[r²SCAN + transition-state theory] interstitial H in amorphous Ga-Zn oxide (Ga:Zn = 5:1), 174-atom sample no. 8 (remark: a learned potential made the glass; the activation energy is too high, to judge by measurements): log10(D [cm²/s]) (q = +1, T = 100 °C) = -17.4, log10(D [cm²/s]) (q = +1, T = 200 °C) = -13.9, log10(D [cm²/s]) (q = +1, T = 300 °C) = -11.6, log10(D [cm²/s]) (q = +1, T = 400 °C) = -10.0
[r²SCAN + transition-state theory] an O vacancy in amorphous Ga-Zn oxide (Ga:Zn = 2:1), mean over samples (remark: a learned potential made the glass; not checked against measurements): log10 of the effective defect diffusivity in cm²/s at 100 °C, Fermi level at the conduction band minimum, including trapping at charge 0 = -24.1, log10 of the effective defect diffusivity in cm²/s at 200 °C, Fermi level at the conduction band minimum, including trapping at charge 0 = -19.2, log10 of the effective defect diffusivity in cm²/s at 300 °C, Fermi level at the conduction band minimum, including trapping at charge 0 = -16.0, log10 of the effective defect diffusivity in cm²/s at 400 °C, Fermi level at the conduction band minimum, including trapping at charge 0 = -13.7
[r²SCAN + transition-state theory] oxygen vacancy (V_O) in amorphous indium gallium zinc oxide with In:Ga:Zn = 4:2:3, independent structural model 4 with 168 atoms (remark: a learned potential made the glass; not checked against measurements): log10 of the effective defect diffusivity in cm²/s at 100 °C, Fermi level at the conduction band minimum, including trapping at charge 0 = -18.4, log10 of the effective defect diffusivity in cm²/s at 200 °C, Fermi level at the conduction band minimum, including trapping at charge 0 = -14.9, log10 of the effective defect diffusivity in cm²/s at 300 °C, Fermi level at the conduction band minimum, including trapping at charge 0 = -12.6, log10 of the effective defect diffusivity in cm²/s at 400 °C, Fermi level at the conduction band minimum, including trapping at charge 0 = -11.0
[DD-PBE0 + transition-state theory with r²SCAN prefactors] V_O in amorphous In-Ga-O (In:Ga = 1:1 at. ratio), independent structural model 6 with 180 atoms (remark: a learned potential made the glass; not checked against measurements): log10 of the effective defect diffusivity in cm²/s at 100 °C, Fermi level at the conduction band minimum, including trapping at charge 0 = -20.6, log10 of the effective defect diffusivity in cm²/s at 200 °C, Fermi level at the conduction band minimum, including trapping at charge 0 = -16.4, log10 of the effective defect diffusivity in cm²/s at 300 °C, Fermi level at the conduction band minimum, including trapping at charge 0 = -13.5, log10 of the effective defect diffusivity in cm²/s at 400 °C, Fermi level at the conduction band minimum, including trapping at charge 0 = -11.6
[r²SCAN + transition-state theory] H_i in a-In-Ga-Zn-O (In:Ga:Zn = 1:1:4), independent structural model 6 with 156 atoms (remark: a learned potential made the glass; the activation energy is too high, to judge by measurements): log10(D [cm²/s]) (q = +1, T = 100 °C) = -16.3, log10(D [cm²/s]) (q = +1, T = 200 °C) = -13.1, log10(D [cm²/s]) (q = +1, T = 300 °C) = -10.9, log10(D [cm²/s]) (q = +1, T = 400 °C) = -9.4
[HSE06 + transition-state theory with r²SCAN prefactors] oxygen vacancy (V_O) in amorphous indium gallium zinc oxide with In:Ga:Zn = 1:4:1, independent structural model 5 with 174 atoms (remark: a learned potential made the glass; not checked against measurements): log10 of the effective defect diffusivity in cm²/s at 100 °C, Fermi level at the conduction band minimum, including trapping at charge 0 = -26.8, log10 of the effective defect diffusivity in cm²/s at 200 °C, Fermi level at the conduction band minimum, including trapping at charge 0 = -21.2, log10 of the effective defect diffusivity in cm²/s at 300 °C, Fermi level at the conduction band minimum, including trapping at charge 0 = -17.6, log10 of the effective defect diffusivity in cm²/s at 400 °C, Fermi level at the conduction band minimum, including trapping at charge 0 = -15.1
[DD-PBE0 + transition-state theory with r²SCAN prefactors] an O vacancy in amorphous In-Ga-Zn oxide (In:Ga:Zn = 1:1:2), 162-atom sample no. 6 (remark: a learned potential made the glass; not checked against measurements): log10 of the effective defect diffusivity in cm²/s at 100 °C, Fermi level at the conduction band minimum, including trapping at charge 0 = -25.9, log10 of the effective defect diffusivity in cm²/s at 200 °C, Fermi level at the conduction band minimum, including trapping at charge 0 = -20.6, log10 of the effective defect diffusivity in cm²/s at 300 °C, Fermi level at the conduction band minimum, including trapping at charge 0 = -17.1, log10 of the effective defect diffusivity in cm²/s at 400 °C, Fermi level at the conduction band minimum, including trapping at charge 0 = -14.6
[HISS + transition-state theory with r²SCAN prefactors] interstitial H in amorphous In-Ga oxide (In:Ga = 2:1), 180-atom sample no. 6 (remark: a learned potential made the glass; the activation energy is too high, to judge by measurements): log10(D [cm²/s]) (q = +1, T = 100 °C) = -21.7, log10(D [cm²/s]) (q = +1, T = 200 °C) = -17.4, log10(D [cm²/s]) (q = +1, T = 300 °C) = -14.5, log10(D [cm²/s]) (q = +1, T = 400 °C) = -12.5
[HSE06 (relaxed in HSE06) + transition-state theory with r²SCAN prefactors] interstitial H in amorphous In-Ga-Zn oxide (In:Ga:Zn = 2:2:1), mean over samples (remark: a learned potential made the glass; the activation energy is too high, to judge by measurements): log10 of the effective defect diffusivity in cm²/s at 100 °C, Fermi level at the conduction band minimum, including trapping at charge -1 = -18.4, log10 of the effective defect diffusivity in cm²/s at 200 °C, Fermi level at the conduction band minimum, including trapping at charge -1 = -14.8, log10 of the effective defect diffusivity in cm²/s at 300 °C, Fermi level at the conduction band minimum, including trapping at charge -1 = -12.4, log10 of the effective defect diffusivity in cm²/s at 400 °C, Fermi level at the conduction band minimum, including trapping at charge -1 = -10.8
[HISS + transition-state theory with r²SCAN prefactors] oxygen vacancy (V_O) in amorphous indium gallium zinc oxide with In:Ga:Zn = 1:3:6, independent structural model 4 with 154 atoms (remark: a learned potential made the glass; not checked against measurements; corrected for the glass's own relaxation): log10(D [cm²/s]) (q = +2, T = 100 °C) = -20.0, log10(D [cm²/s]) (q = +2, T = 200 °C) = -15.8, log10(D [cm²/s]) (q = +2, T = 300 °C) = -13.1, log10(D [cm²/s]) (q = +2, T = 400 °C) = -11.2
[DD-PBE0 + transition-state theory with r²SCAN prefactors] interstitial hydrogen in low-density amorphous InGaZnO4 (5.24 g/cm³), independent structural model 5 with 168 atoms (remark: a learned potential made the glass; the activation energy is too high, to judge by measurements): log10 of the effective defect diffusivity in cm²/s at 100 °C, Fermi level at the conduction band minimum, including trapping at charge -1 = -20.0, log10 of the effective defect diffusivity in cm²/s at 200 °C, Fermi level at the conduction band minimum, including trapping at charge -1 = -15.9, log10 of the effective defect diffusivity in cm²/s at 300 °C, Fermi level at the conduction band minimum, including trapping at charge -1 = -13.2, log10 of the effective defect diffusivity in cm²/s at 400 °C, Fermi level at the conduction band minimum, including trapping at charge -1 = -11.3
[r²SCAN + transition-state theory] interstitial H in amorphous In-Ga-Zn oxide (In:Ga:Zn = 5:1:6), 162-atom sample no. 7 (remark: a learned potential made the glass; the activation energy is too high, to judge by measurements): log10(D [cm²/s]) (q = +1, T = 100 °C) = -16.1, log10(D [cm²/s]) (q = +1, T = 200 °C) = -13.0, log10(D [cm²/s]) (q = +1, T = 300 °C) = -11.0, log10(D [cm²/s]) (q = +1, T = 400 °C) = -9.6
[HISS + transition-state theory with r²SCAN prefactors] V_O in amorphous Ga-Zn-O (Ga:Zn = 1:1 at. ratio), independent structural model 6 with 162 atoms (remark: a learned potential made the glass; not checked against measurements): log10 of the effective defect diffusivity in cm²/s at 100 °C, Fermi level at the conduction band minimum, including trapping at charge 0 = -42.3, log10 of the effective defect diffusivity in cm²/s at 200 °C, Fermi level at the conduction band minimum, including trapping at charge 0 = -33.6, log10 of the effective defect diffusivity in cm²/s at 300 °C, Fermi level at the conduction band minimum, including trapping at charge 0 = -27.9, log10 of the effective defect diffusivity in cm²/s at 400 °C, Fermi level at the conduction band minimum, including trapping at charge 0 = -24.0
[HSE06 (relaxed in HSE06) + transition-state theory with r²SCAN prefactors] oxygen vacancy (V_O) in amorphous indium gallium zinc oxide with In:Ga:Zn = 1:3:2, independent structural model 3 with 168 atoms (remark: a learned potential made the glass; not checked against measurements): log10 of the effective defect diffusivity in cm²/s at 100 °C, Fermi level at the conduction band minimum, including trapping at charge 0 = -27.0, log10 of the effective defect diffusivity in cm²/s at 200 °C, Fermi level at the conduction band minimum, including trapping at charge 0 = -21.5, log10 of the effective defect diffusivity in cm²/s at 300 °C, Fermi level at the conduction band minimum, including trapping at charge 0 = -18.0, log10 of the effective defect diffusivity in cm²/s at 400 °C, Fermi level at the conduction band minimum, including trapping at charge 0 = -15.5
[HSE06 + transition-state theory with r²SCAN prefactors] H_i in a-In-Ga-Zn-O (In:Ga:Zn = 4:1:1), mean across samples (remark: a learned potential made the glass; the activation energy is too high, to judge by measurements): log10 of the effective defect diffusivity in cm²/s at 100 °C, Fermi level at the conduction band minimum, including trapping at charge -1 = -19.5, log10 of the effective defect diffusivity in cm²/s at 200 °C, Fermi level at the conduction band minimum, including trapping at charge -1 = -15.6, log10 of the effective defect diffusivity in cm²/s at 300 °C, Fermi level at the conduction band minimum, including trapping at charge -1 = -13.1, log10 of the effective defect diffusivity in cm²/s at 400 °C, Fermi level at the conduction band minimum, including trapping at charge -1 = -11.3
[HISS + transition-state theory with r²SCAN prefactors] V_O in amorphous In-Ga-O (In:Ga = 1:5 at. ratio), independent structural model 3 with 180 atoms (remark: a learned potential made the glass; not checked against measurements; corrected for the glass's own relaxation): log10(D [cm²/s]) (q = +2, T = 100 °C) = -29.2, log10(D [cm²/s]) (q = +2, T = 200 °C) = -23.2, log10(D [cm²/s]) (q = +2, T = 300 °C) = -19.3, log10(D [cm²/s]) (q = +2, T = 400 °C) = -16.6